{"compound": "wurtzite aluminum nitride", "space_group": "No. 186", "system": "(Ca_Al + Y_Al) complex, charge +1, spin 1, about Cs symmetry, nucleus: N with 3 Al at 1.90 to 1.95 Å and 1 Ca at 2.21 Å, with the most spin, mean of 2 alike", "method": "r²SCAN on HSE06 geometries", "remark": "in a test radical the isotropic part was over 25% off the all-electron value", "isotropic part of the nitrogen-14 hyperfine tensor [MHz]": 21.5, "¹⁴N dipolar HFCC A_dip (A∥ = A_iso + 2A_dip) [MHz]": 16.8}
{"compound": "wurtzite gallium(III) nitride", "space_group": "No. 186", "system": "(Be_Ga + Zn_Ga) complex, charge -1, spin 1/2, about C1 symmetry, nucleus: N with 1 Be at 1.83 Å and 3 Ga at 1.94 to 1.95 Å, 2.82 Å from the atom with the most spin", "method": "DD-PBE0 on HSE06 geometries", "isotropic part of the nitrogen-14 hyperfine tensor [MHz]": 11.1, "¹⁴N dipolar HFCC A_dip (A∥ = A_iso + 2A_dip) [MHz]": 4.19, "¹⁴N nuclear quadrupole coupling constant [MHz]": -0.63, "local spin population from Voronoi analysis [electrons]": 0.080}
{"compound": "4H-silicon carbide", "space_group": "No. 186", "system": "(N_C + S_C) complex, 4H polytype, charge 0, spin 1/2, on the hexagonal site of C and the quasi-cubic site of C, about Cs symmetry, nucleus: N with 4 Si at 1.82 to 2.03 Å, part of the defect, 5.2 Å from the atom with the most spin", "method": "r²SCAN on HSE06 geometries", "remark": "probably depends on the cell's size; in a test radical the isotropic part was over 25% off the all-electron value", "isotropic part of the nitrogen-14 hyperfine tensor [MHz]": 0.55, "¹⁴N dipolar HFCC A_dip (A∥ = A_iso + 2A_dip) [MHz]": 0.19}
{"compound": "beta-silicon nitride", "system": "(Hf_Si + Si_N) complex, charge -2, spin 1/2, on the N site with 3 Si at a mean 1.74 Å, about C1 symmetry, nucleus: N with 3 Si at 1.70 to 1.81 Å, 4.16 Å from the atom with the most spin", "method": "r²SCAN on HSE06 geometries", "remark": "in a test radical the isotropic part was over 25% off the all-electron value", "isotropic part of the nitrogen-14 hyperfine tensor [MHz]": 21.5, "¹⁴N dipolar HFCC A_dip (A∥ = A_iso + 2A_dip) [MHz]": 2.22}
{"compound": "sinoite (disilicon dinitride oxide)", "system": "(Al_Si + N_O) complex, charge 0, spin 1, about C1 symmetry, nucleus: N with 1 Si at 1.75 Å and 1 Al at 1.88 Å, part of the defect and with the most spin", "method": "PBEsol on HSE06 geometries", "isotropic part of the nitrogen-14 hyperfine tensor [MHz]": 14.2, "¹⁴N dipolar HFCC A_dip (A∥ = A_iso + 2A_dip) [MHz]": -17.1, "¹⁴N nuclear quadrupole coupling constant [MHz]": -4.05, "local spin population from Voronoi analysis [electrons]": 1.435}
{"compound": "hafnia", "space_group": "No. 29", "system": "(N_O + Sr_Hf) complex, charge 0, spin 1/2, on the O site with 3 Hf at a mean 2.10 Å, about C1 symmetry, nucleus: N with 1 O at 1.38 Å, 2 Hf at 2.16 to 2.17 Å and 1 Sr at 2.71 Å, part of the defect and with the most spin", "method": "r²SCAN on HSE06 geometries", "remark": "the electron may be partly the host's own; in a test radical the isotropic part was over 25% off the all-electron value", "isotropic part of the nitrogen-14 hyperfine tensor [MHz]": 51.5, "¹⁴N dipolar HFCC A_dip (A∥ = A_iso + 2A_dip) [MHz]": 39.6}
{"compound": "h-boron nitride", "system": "(Mg_B + V_N) complex, at the measured lattice, charge +1, spin 1/2, about Cs symmetry, nucleus: N with 3 B at 1.44 to 1.45 Å, 2.45 Å from the atom with the most spin, mean of 2 alike", "method": "r²SCAN on HSE06 geometries", "remark": "in a test radical the isotropic part was over 25% off the all-electron value", "isotropic part of the nitrogen-14 hyperfine tensor [MHz]": 5.83, "¹⁴N dipolar HFCC A_dip (A∥ = A_iso + 2A_dip) [MHz]": 1.85}
{"compound": "cubic yttria", "system": "(N_O + N_O) complex, charge -1, spin 1/2, about C2 symmetry, nucleus: N with 4 Y at 2.25 to 2.35 Å, part of the defect and with the most spin, mean of 2 alike", "method": "r²SCAN on HSE06 geometries", "remark": "this charge is never the stable one; in a test radical the isotropic part was over 25% off the all-electron value", "isotropic part of the nitrogen-14 hyperfine tensor [MHz]": 29.1, "¹⁴N dipolar HFCC A_dip (A∥ = A_iso + 2A_dip) [MHz]": 21.4}